Simulation summary

* ordered In0.75Ga0.25P (P-43m): DFT-LDA (remark: doubtful: it includes the strain energy of another functional's geometry) energy of mixing from InP and GaP in the F-43m structure 16.64 meV/atom
* luzonite-type In0.25Ga0.75P: PBEsol+D3(BJ) (remark: doubtful: it includes the strain energy of another functional's geometry) energy of mixing from InP and GaP in the F-43m structure 14.72 meV/atom